crystal & space group & case & method & result \\
\hline
BaCuPS4 & I-4, No. 82 & Cu-site Co, 1 in 4 & HSE06 hybrid DFT & computed E_gap (HOMO-LUMO) 1.958 eV; total spin magnetic moment of the cell 2 μB; highest spin moment of any atom 1.861 μB \\
Zn4S2SeTe & P3m1, No. 156 & - & DFT-LDA & computed E_gap (HOMO-LUMO) 0.119 eV \\
alpha-NiMoO4 & C2/m & Co substituting for Mo (site 2 of 2), 1 in 4 & DFT (PBEsol) & computed E_gap (HOMO-LUMO) 0.000 eV \\
Ge3Si & Pmma & Pb substituting for Ge (site 3 of 3), 1 in 24 & DFT (PBEsol) & computed E_gap (HOMO-LUMO) 0.105 eV \\